DFT results

Task: estimate the r²SCAN result for Au3Sb2 [C2/c].
Answer: states at Fermi level with spin-orbit coupling 0.37 per eV per atom

Q: What does r2SCAN+rVV10 give for RbTlBr2 [P4/mmm]?
A: The energy above hull is 1 meV/atom, the cohesive energy is 3.01 eV/atom, the density is 5.82 g/cm³ and the formation energy with spin-orbit coupling is -1.424 eV/atom.

Q: What does r²SCAN give for Ba3NpN4 [Pmn21]?
A: The electrons per atom (filled shells, N 2p) is 4.1 and the band centre from the valence band top (filled shells, N 2p) is -2.13 eV.

Q: What does r²SCAN give for CdSbS2Br [C2/m]?
A: The electron effective mass is 0.45 m_e.

Task: estimate the r2SCAN+rVV10 result for La6SnSb2Te3 [C2/m].
Answer: field gradient Vzz (Sn) 1.31 ×10²¹ V/m², field gradient's asymmetry (Sn) 0.69, field gradient Vzz (Sb) 1.82 ×10²¹ V/m², field gradient's asymmetry (Sb) 0.32, quadrupole coupling size (Sb) 24.0 MHz and highest NQR line (Sb) 7.05 MHz

Q: What does HSE give for C5H4AgF3N2O3S [C2/c]?
A: The calculated least direct gap is 3.09 eV and the calculated band gap with spin-orbit coupling is 3.07 eV.

Q: What does r²SCAN give for Rb2EuP2O7 [C2/c]?
A: The nearest neighbours (P–O) is 1.51 Å, the nearest neighbours (Eu–O) is 2.48 Å and the nearest neighbours (Rb–O) is 2.86 Å.

Q: What does r²SCAN give for Li2ThSnS4 [P2/m]?
A: The electron effective mass is 0.99 m_e.